DFT results

Calculations on substitutional As on the Se site (As_Se) (site 2 of 3) in Mg2CdSe3 [Cc, #9] (1-in-18 replacement) with r²SCAN+rVV10 yield a net spin magnetisation per cell of 1 μB and a largest local magnetic moment (spin contribution) of 0.419 μB.

Calculations on Mn substituting for Al in chalcopyrite CuAlSe2 [I-42d] (1 in 8) with r2SCAN yield an a of 5.588 Å, a lattice constant c of 11.13 Å, a mean distance between the dopant and its 4 nearest neighbours of 2.483 Å and a relative variation of the volume per atom of 0.543 %.

Calculations on the Mg3Y4Bi (11-20) surface [R-3m, #166] (10.6 Å thick film) with PET-MAD-S 1.6 (machine-learned potential) yield a surface energy σ of 0.91 J/m2.

Calculations on the half-Heusler MgPdSb (110) surface (6.6 Å thick film) with LDA (remark: doubtful: it includes the strain energy of another functional's geometry) yield a surface energy σ of 1.10 J/m2.

With PBEsol, we obtain for the (11-20) surface of LaPdP [P63/mmc] (4.2 Å film) an ionisation energy of 3.71 eV.

With HSE06, we obtain for a (110) film of YbIr (about 12 Å thick) a computed energy gap of 0.00 eV.

Calculations on the InGa2AlO6 (11-20) surface [R-3, #148] (5.2 Å thick film) with TM (remark: doubtful: it includes the strain energy of another functional's geometry) yield a surface energy σ of 1.40 J/m2.

With HSE06, we obtain for the (100) surface of Cs2MgCl4 [I4/mmm] (5.1 Å film) a surface energy σ of 0.14 J/m2.

Calculations on the Sc3InGaN5 (010) surface [Imm2, #44] (4.5 Å thick film) with HISS yield a computed lowest direct bandgap of 2.831 eV.

With B3LYP, we obtain for monazite-type CaSeO4 a computed largest gap near EF of 5.883 eV and a computed energy gap between occupied and unoccupied states of 5.883 eV.

With r2SCAN, we obtain for the MgLaPd2Zn (100) surface [I-4m2, #119] (4.0 Å thick film) (remark: doubtful) a density of states N(E) averaged over approximately EF ± 0.2 eV of 0.495 states/eV per atom.

Calculations on Pt4GaSn [P4/mmm, #123] with r2SCAN yield a density of states N(E) averaged over approximately EF ± 0.4 eV of 0.319 states/eV per atom.

With PBEsol, we obtain for the (010) surface of AgTeI [C2/m] (4.2 Å film) an ionisation energy of 5.22 eV.

With WC, we obtain for neutral antisite Al on the P sublattice (Al_P) (next to 4 Al) in GaAl3P2As2 [P3m1, #156] (relative to the pure elements, supercell of 32 atoms) (remark: doubtful: it includes the strain energy of another functional's geometry) a formation enthalpy of 3.84 eV.

Calculations on the Ni2CuIn (100) surface [I4/mmm, #139] (5.8 Å thick film) with r2SCAN yield a surface energy σ of 1.62 J/m2.

With PBEsol, we obtain for Ta3VW2 [P4/mmm, #123] an elastic stiffness constant C33 of 341.7 GPa, an elastic stiffness constant C44 of 58.20 GPa, a VRH Poisson's ratio of 0.370, a speed of sound (longitudinal, polycrystalline) of 4.469 km/s, a polycrystalline transverse sound velocity of 2.030 km/s and a ΘD (elastic) of 269.4 K.